Calculations on the reaction N-H* + Ru(tmm)(CO)3 → N-Ru(CO)3(tmm·H)* (Ru(tmm)(CO)3 = tricarbonyl(trimethylenemethane)ruthenium) at a full inhibitor layer of hexafluoroacetylacetone (enol) (bound by Hhfac + NH2* → C5HO2F6* + NH3; 1.7 per nm²), less one molecule per cell, on amorphous Si3N4 with 4.3 NH2 and 4.3 NH per nm² (1.16 nm² cell) with rev-vdW-DF2//r²SCAN+rVV10 (remark: not checked against measurements; its edge-sharing tetrahedra may be unusually reactive; one patch of a glass that a learned potential made; the slab has a lower form) yield a ΔE‡ relative to the separated reactants of 0.41 eV, an activation barrier from the adsorbed state of 1.07 eV, a ΔE‡ shift of the TS level by the inhibitor (inhibited − uninhibited, best site on each) of 0.02 eV and an E(adsorbed products) − E(separated reactants) of -0.27 eV.